Simulation summary

With revPBE+D3, we obtain for sodium octaborate (Na<sub>2</sub>B<sub>8</sub>O<sub>13</sub>) (P2<sub>1</sub>/c, no. 14) a formation enthalpy of -2.3 eV/atom. Measurements on Na2B8O13 (P21/c) find a formation enthalpy of -5902.8 kJ/mol, or -2.6599 eV/atom (298 K).

With LDA, we obtain for IrAs3 (Im-3) a C<sub>33</sub> of 288 GPa, a C<sub>44</sub> of 87.6 GPa and a C<sub>66</sub> of 87.6 GPa.